Computed values

compound  system  method  remark  change in apparent activation energy relative to the clean surface, both measured from the gas phase [eV]
reaction Ir(EtCp)(cod)* → Ir(cyclo[C(CHCH3)CHCHCHCH])(cod)* + H* on Ir(211) precovered with 1.1 (EtCp) per nm²  1.82 nm² cell, cod: 1,5-cyclooctadiene  optB88-vdW//rev-vdW-DF2  the same calculation in rev-vdW-DF2 missed its lab check on clean surfaces' barriers; the layer rearranges into a higher form than its reference, and a lower one may exist; the search may have missed a lower arrangement of the layer; the clean surface was searched harder than the layer  0.62
SiHCl₃* → SiCl₃* + H* elementary reaction on Si-terminated MnP-type RhSi ((011) facet, axes b < a < c) with an Cl precoverage of 7.6 per nm²  1.58 nm² of surface per periodic cell  optB88-vdW//rev-vdW-DF2  the same calculation in rev-vdW-DF2 missed its lab check on clean surfaces' barriers; the layer rearranges into a higher form than its reference, and a lower one may exist; it binds differently on the clean surface  1.22
the reaction Rh(MeCp)(chd)* + O* → Rh(MeCp)* + cyclo[CH(O)CHCH2CH2CHCH]* on Rh(211) precovered with 7.9 O per nm²  1.78 nm² cell, chd: 1,3-cyclohexadiene  r2SCAN+rVV10//rev-vdW-DF2  the same calculation in rev-vdW-DF2 missed its lab check on clean surfaces' barriers; the energy of spin polarization is rev-vdW-DF2's; the layer rearranges into a higher form than its reference, and a lower one may exist; the barrier may be too low, as DFT didn't follow the whole path; an earlier saddle may be higher; the slab's lower magnetic state isn't used; it binds differently on the clean surface; the clean surface's cell may differ in width  2.45
the reaction Si3H8* → SiH3SiH2SiH2* + H* on Si-terminated NbSi2(10-12) precovered with 13.7 Si per nm²  1.53 nm² cell  r2SCAN+rVV10//rev-vdW-DF2  the same calculation in rev-vdW-DF2 missed its lab check on clean surfaces' barriers; the layer has a lower arrangement that the search missed; it binds differently on the clean surface  1.58
reaction Cu(P(CH3)3)(Cp)* → Cu(P(CH3)3)* + (Cp)* on Al-terminated θ-CuAl2(001) precovered with 6.6 CH3 per nm²  1.83 nm² of surface per periodic cell  rev-vdW-DF2  this method missed its lab check on clean surfaces' barriers; the saddle has no imaginary mode on a rigid slab; the surface itself rearranges; the layer rearranges into a higher form than its reference, and a lower one may exist; it binds differently on the clean surface  1.62
the reaction Al(C2H5)3* → Al(C2H5)2* + C2H5* on Al-terminated RuAl(100) precovered with 11.2 F per nm²  1.07 nm² cell  r2SCAN+rVV10//rev-vdW-DF2  the same calculation in rev-vdW-DF2 missed its lab check on clean surfaces' barriers; the layer rearranges into a higher form than its reference, and a lower one may exist; it binds differently on the clean surface  -0.50
surface reaction Mo(C₆H₆)(CO)₃(ads) → Mo(CO)₃(ads) + C₆H₆(ads) on NH-covered Mo(110) (9.1 NH per nm²)  1.75 nm² of surface per periodic cell  RPBE//rev-vdW-DF2  counts from the reactant's rearranged layer; the top may be too high, as its layer is in a higher form than the reactant's; only an estimate, as no saddle converged; the clean surface's value is doubtful  2.73
N₂O* → NO* + N* on Cp-precovered Ru(0001) (1.9 Cp/nm²)  1.59 nm² of surface per periodic cell  r2SCAN+rVV10//rev-vdW-DF2  the same calculation in rev-vdW-DF2 missed its lab check on clean surfaces' barriers; the clean surface's value is doubtful; the clean surface's cell may differ in width  -0.17
cleavage of Si₂Cl₆* to 2 SiCl₃* on Si-terminated C54-TiSi₂(111) at 1.7 C₆H₆ nm⁻² precoverage  1.82 nm² of surface per periodic cell  rev-vdW-DF2  this method missed its lab check on clean surfaces' barriers; only an estimate, as no saddle converged; the clean surface's cell may differ in width; the clean surface's value is doubtful  -0.52
the reaction SiH3N(CH3)2* → SiH2N(CH3)2* + H* on Si-terminated tetragonal MoSi2(112) precovered with 16.9 Si per nm²  1.24 nm² cell  r2SCAN+rVV10//rev-vdW-DF2  the same calculation in rev-vdW-DF2 missed its lab check on clean surfaces' barriers; the layer has a lower arrangement that the search missed; the surface itself rearranges; the layer rearranges into a lower form than its reference; it binds differently on the clean surface  0.73
reaction Ni(tmeda)Cl2* → Ni(tmeda)Cl* + Cl* on Ni/Si-terminated NiSi(111) precovered with 3.9 I per nm²  1.54 nm² cell, tmeda: tetramethylethylenediamine  r2SCAN+rVV10//rev-vdW-DF2  the same calculation in rev-vdW-DF2 missed its lab check on clean surfaces' barriers; may be bound too weakly, as this method favours another spin; it binds differently on the clean surface  0.92
AlCl₃(ads) → AlCl₂(ads) + Cl(ads) over Cl-precovered (7.8 per nm²) Al/Ir-terminated IrAl(110)  1.02 nm² of surface per periodic cell  optB88-vdW//rev-vdW-DF2  the same calculation in rev-vdW-DF2 missed its lab check on clean surfaces' barriers; the layer rearranges into a higher form than its reference, and a lower one may exist; only an estimate, as no saddle converged; the clean surface's value is doubtful  3.14
reaction TiBr4* → TiBr3* + Br* on Al-terminated γ-TiAl(110) precovered with 8.8 CH3 per nm²  1.37 nm² of surface per periodic cell  rev-vdW-DF2  this method missed its lab check on clean surfaces' barriers; the surface itself rearranges; counts from the reactant's rearranged layer; the top may be too high, as its layer is in a higher form than the reactant's; the search may have missed a lower arrangement of the layer; may include a further rebuilding of the surface; the layer is metastable; only an estimate, as no saddle converged; it binds differently on the clean surface  2.35
surface reaction Ni(CH₂CHCH₂)₂* → Ni(CH₂CHCH₂)(CH₂CCH₂)* + H* on silicon-terminated NiSi₂(111) precovered with 5.2 CH₃/nm²  1.15 nm² of surface per periodic cell  rev-vdW-DF2  this method missed its lab check on clean surfaces' barriers; the surface itself rearranges; it binds differently on the clean surface  1.47
the reaction Co(CO)3(NO)* → Co(CO)3* + NO* on Si-terminated CoSi2(111) precovered with 5.4 Co per nm²  1.12 nm² cell  r2SCAN+rVV10//rev-vdW-DF2  the same calculation in rev-vdW-DF2 missed its lab check on clean surfaces' barriers; the clean surface's value is doubtful; it binds differently on the clean surface  -2.25
decomposition of Si₃H₈* to SiH₃SiH₂SiH₂* + H* on Ru/Si-terminated RuSi(110) in the CsCl structure type, preloaded with 12.3 F/nm²  0.97 nm² of surface per periodic cell  RPBE//rev-vdW-DF2  the layer has a lower arrangement that the search missed; the surface itself rearranges; counts from the reactant's rearranged layer; may include a further rebuilding of the surface; the clean surface was searched harder than the layer; the top lies below the separated reactants or products  2.15
SiH₂I₂* → SiH₂I* + I*, Co/Si-terminated CoSi(100), 3.2 Me-amd nm⁻² precoverage  1.56 nm² cell, Me-amd: N,N'-dimethylacetamidinate  rev-vdW-DF2  this method missed its lab check on clean surfaces' barriers; the layer has a lower arrangement that the search missed; the saddle has no imaginary mode on a rigid slab; the saddle is mainly another motion than the bond's breaking; it binds differently on the clean surface; the clean surface's cell may differ in width  2.21
surface reaction TaF₅* → TaF₄* + F* on silicon-terminated TaSi₂(10-12) precovered with 6.5 CH₃/nm²  1.53 nm² of surface per periodic cell  r2SCAN+rVV10//rev-vdW-DF2  the same calculation in rev-vdW-DF2 missed its lab check on clean surfaces' barriers; the surface itself rearranges; the layer rearranges into a higher form than its reference, and a lower one may exist; getting through the layer probably has a higher barrier; it binds differently on the clean surface  0.43
reaction Ni(CH2CHCH2)(Cp)* → Ni(CH2CHCH2)* + (Cp)* on Ni-terminated δ-Ni2Si(100) (axes b < a < c) precovered with 2.9 N(CH3)2 per nm²  1.05 nm² of surface per periodic cell  optB88-vdW//rev-vdW-DF2  the same calculation in rev-vdW-DF2 missed its lab check on clean surfaces' barriers; the barrier may be too high, as the path starts above the reactants' lowest state; the layer rearranges into a higher form than its reference, and a lower one may exist; it binds differently on the clean surface  2.60
CH₃CH(CH₂)CH₃ dissociation step Al(CH₃CH(CH₂)CH₃)3* → Al(CH₃CH(CH₂)CH₃)2* + CH₃CH(CH₂)CH₃* on Al/Sc-terminated Al₃Sc(111), Br precoverage 6.9 nm⁻²  2.03 nm² of surface per periodic cell  optB88-vdW//rev-vdW-DF2  the same calculation in rev-vdW-DF2 missed its lab check on clean surfaces' barriers; it binds differently on the clean surface  1.43
Cl loss from adsorbed AlCl₂ to give AlCl* and Cl* on the Al/Co termination of CoAl(110) after preadsorption of 5.5 P atoms nm⁻²  0.91 nm² of surface per periodic cell  RPBE//rev-vdW-DF2  the saddle has no imaginary mode on a rigid slab; the surface itself rearranges  0.98
the reaction TiCpCl3* + H* → TiCpCl2* + HCl* on Al-terminated Al3Ti(110) precovered with 17.1 H per nm²  1.4 nm² cell  RPBE//rev-vdW-DF2  the layer rearranges into a higher form than its reference, and a lower one may exist; the search may have missed a lower arrangement of the layer; the clean surface's value is doubtful; it binds differently on the clean surface  1.54